Simulation summary

Task: estimate the PBEsol on HSE06 geometries result for Al on La's site next to Y on La's site in hexagonal La2O3 [P-3m1] (charge +1, spin 1/2, about C1 symmetry, nucleus: La with 7 O at 2.35 to 2.69 Å, 2.6 Å from the atom with the most spin) (remark: a lower, rearranged state exists).
Answer: net spin within the atom's Voronoi cell -0.002 electrons